Calculated properties

Within PBEsol, WBaN$_3$ [P1] is found to have a density of 7.93 g/cc.

Within r2SCAN+rVV10, Nb$_2$K$_3$Cl$_{15}$ [C2] is found to have a density of 2.44 g/cc and a cohesive energy per atom of 3.46 eV/atom.

Within r2SCAN, RhCs$_2$H$_5$ [P4/mmm] is found to have a density of 3.86 g/cc, an energy relative to competing phases of 89 meV/atom and a cohesive energy per atom of 2.59 eV/atom.

Within r2SCAN+rVV10, Ba2SnTeO6 [Fm-3m] is found to have a density of 6.86 g/cc, an energy relative to competing phases of 122 meV/atom and a cohesive energy per atom of 4.98 eV/atom.

Within r2SCAN+D4, AgI [P-6m2] is found to have a density of 5.26 g/cc. Measurements on AgI (phase not stated) find a density of 5.68 g/cm³ (298 K).

RbLuO2 [R-3m] was studied in r2SCAN, where its density equals 7.47 g/cc, its energy relative to competing phases equals -98 meV/atom and its cohesive energy per atom equals 5.64 eV/atom. Experiment gives it a density of 7.6 g/cm³.

monoclinic GeAs [C2/m] was studied in r2SCAN+rVV10, where its density equals 5.19 g/cc, its energy relative to competing phases equals -12 meV/atom and its cohesive energy per atom equals 3.62 eV/atom. Experimentally, GeAs (C2/m) has a density of 5.37 g/cm³ (SiAs type, directly measured density).

Within r2SCAN, ZrMgTl$_2$S$_4$ [C2/c] is found to have a density of 5.80 g/cc and a cohesive energy per atom of 4.21 eV/atom.

Within r2SCAN+rVV10, Zn$_5$Au$_4$K$_3$ [Cm] is found to have a density of 6.69 g/cc, a cohesive energy per atom of 2.40 eV/atom and a N(E$_F$) of 0.35 per eV per atom.

Within r2SCAN, SnHgTl$_2$S$_4$ [I$\bar{4}$2m] is found to have a density of 6.74 g/cc, an energy relative to competing phases of 16 meV/atom and a cohesive energy per atom of 2.89 eV/atom. Measurements on SnHgTl2S4 (I-42m) find a density of 6.876 g/cm³ (tetragonal, calculated from X-ray cell).

Fe$_2$ThB$_6$ [Immm] was studied in r2SCAN, where its density equals 8.09 g/cc, its energy relative to competing phases equals 74 meV/atom, its cohesive energy per atom equals 6.27 eV/atom and its N(E$_F$) equals 0.23 per eV per atom.

Within r2SCAN, Rh$_2$SrO$_4$ [P2$_1$/m] is found to have a density of 6.34 g/cc, an energy relative to competing phases of -38 meV/atom and a cohesive energy per atom of 5.03 eV/atom.